Task: estimate the DFT (r2SCAN) result for Zr impurity in orthorhombic MoN (Pnma) (rich limits set by the pure elements or spontaneous vacancies, ignoring other compounds) (remark: this method missed its lab check; the perfect host can distort, which makes this less sure; this route is in doubt).
Answer: equilibrium activation energy for diffusion by the Mo vacancy mechanism, relative to its most stable site (Mo-rich limit) 3.57 eV and equilibrium E_a for Mo-vacancy-assisted diffusion from the ground-state site, N-rich 2.54 eV